DFT results

MoMgSrBaO6 (space group F-43m), at 5 GPa | GGA-PBEsol | frequency of the lowest Γ-point optical mode (negative values denote imaginary frequencies) -68.05 1/cm | direction-averaged optical dielectric constant 4.972 | polarization-averaged long-wavelength refractive index 2.230 | signed birefringence (nε − nω) 0.000
AcSr2NaTe2Se2 (space group P2/m), +3% uniaxial strain along [010], other dimensions held | GGA-PBEsol | frequency of the lowest Γ-point optical mode (negative values denote imaginary frequencies) 41.87 1/cm
cubic perovskite BaMoO3 (space group Pm-3m), +1% uniaxial strain along [001], other dimensions held | r²SCAN | frequency of the lowest Γ-point optical mode (negative values denote imaginary frequencies) 141.0 1/cm
Al2CaO4 (space group P21/m), -1.6% biaxial strain in the (001) plane | r²SCAN | frequency of the lowest Γ-point optical mode (negative values denote imaginary frequencies) 168.4 1/cm